DFT results

formula & space group & system & theory & remark & result & experiment \\
\hline
AgCoCu & P3m1 & biaxially strained by -3% in the (0001) plane & DFT (PBEsol) & doubtful & elastic strain energy 30.58 meV per atom; mean biaxial stress (tension positive) -12.56 GPa & - \\
H2Sb2HfO6 & P-3m1 & at 1.5 GPa & HSE06@PBE & - & calculated smallest valence-to-conduction band gap at the same k-point 5.029 eV & - \\
FeNbO₆Pb₂ & Fm3̄m & - & PBE+U & - & largest local magnetic moment (spin contribution) 4.310 μ_B & PbFe0.5Nb0.5O3 (alloy, rhombohedral perovskite, R3): ordered moment = 2.55 μB (polycrystal, for Fe, 4.2 K, neutron diffraction) \\
AlInN₂ & Pmn2₁ & biaxially strained by +1.5% in the (001) plane & PBE+D3(BJ) & - & me* 0.17 m₀ & - \\
Cd₆S₅Se & P3m1 & - & PBE+D3(BJ) & doubtful: it includes the strain energy of another functional's geometry & enthalpy of formation -0.65 eV per atom & - \\
Hf₃O₈Zr & P4̄m2 & - & DFT (PBEsol) & doubtful & orientationally averaged effective hole mass (harmonic average) 1.258 m₀ & - \\
LaIrGe3 & I4mm & +2% biaxial strain in the (001) plane & WC & - & density of states within about 0.2 eV of the Fermi energy 0.344 states/eV per atom & - \\
Mg₄O₇Zn₃ & Cm & under uniaxial strain of +3% in the [001] direction & DFT (PBEsol) & - & me* 0.27 m₀ & - \\
AsIIr & - & atomically thin sheet & DFT (PBE) & - & calculated band gap Eg 0.00 eV & - \\
Ba₄Fe₆O₁₆Re & C2 & - & PBE+U & - & largest local magnetic moment (spin contribution) 4.190 μ_B & - \\
NbSeTe & - & atomically thin sheet, biaxially strained in plane by -1% & DFT (PBEsol) & - & mean nearest-neighbour distance 2.633 Å; thickness excluding van der Waals radii 3.913 Å; smallest first-neighbour distance of niobium 2.558 Å; maximum first-shell bond length around niobium 2.806 Å & - \\
GaSe & F-43m & - & DFT (LDA) & - & enthalpy of formation -0.17 eV per atom & GaSe (phase not stated): formation enthalpy = -161.2 kJ/mol \\
Ba₂HfO₆Ta & P4/mmm & under uniaxial strain of -3.6% in the [001] direction & DFT (PBE) & doubtful: the k-mesh, or the interpolation on it, may be too coarse & density of states within about 0.2 eV of the Fermi energy 0.194 states/eV per atom & - \\
O₆Sn₂TiZr & Pmm2 & under uniaxial strain of +2% in the [001] direction & optB88-vdW & doubtful & orientationally averaged effective hole mass (harmonic average) 0.573 m₀ & - \\
BCo₄Lu & P6/mmm & - & MACE-MPA-0 (machine-learned potential) & - & volume 12.1 Å3/atom & - \\
zinc-blende GaBi & F-43m & - & DFT (PBE) & - & ν_VRH 0.270; longitudinal acoustic velocity (polycrystalline average) 3.021 km/s; speed of sound (shear waves, polycrystal) 1.695 km/s; Debye temperature derived from elastic moduli 174.4 K & - \\
BiGeS₄Sb & - & atomically thin sheet, uniaxial strain of +1% in the sheet plane, transverse to the shortest primitive vector & vdW-DF & - & elastic strain energy 0.466 meV per atom; in-plane uniaxial stress (+ tensile, − compressive) 0.716 N/m & - \\
WMo & Pmmm & -1.5% biaxial strain in the (100) plane & EAM (force field) & - & volume 15.6 Å3/atom & - \\
Ge₇Sn & P3m1 & - & LAK & - & enthalpy of formation 0.05 eV per atom & - \\
ferroelectric sodium nitrite & - & under uniaxial strain of +1.6% in the [001] direction & DFT (PBEsol) & - & lowest optical phonon frequency at Γ (imaginary shown as negative) 128.4 cm⁻¹; orientationally averaged electronic relative permittivity εr,∞ 2.272; long-wavelength index of refraction (isotropic average) 1.507 & unstrained NaNO2 (orthorhombic, Imm2): refractive index = 1.425 (single crystal, middle principal value) \\
O₈Si₃Zr & C2 & - & DFT (PBEsol) & - & length of lattice vector a 7.484 Å; unit-cell parameter b 7.623 Å; c 7.550 Å; volumetric mass density 2.340 g/cc; mean nearest-neighbour distance 1.649 Å; β angle of the conventional unit cell 90.05 degrees & - \\
In₄SSe₃ & P3m1 & ordered P3m1 structure with 0% unlike-atom pairs & PBE+D3(BJ) & - & volumetric mass density 5.356 g/cc; mean nearest-neighbour distance 2.624 Å; length of lattice vector a 3.986 Å; c 32.81 Å & - \\
Nb₂Pd₃Se₈ & Pbam & biaxially strained by -3.6% in the (010) plane & MACE-MPA-0+D3(BJ) (machine-learned potential) & - & elastic strain energy 15.10 meV per atom; mean biaxial stress (tension positive) -2.941 GPa & - \\
Ag₃AuIn & R3m & - & DFT (PBEsol) & doubtful & density of states within about 0.2 eV of the Fermi energy 0.324 states/eV per atom & - \\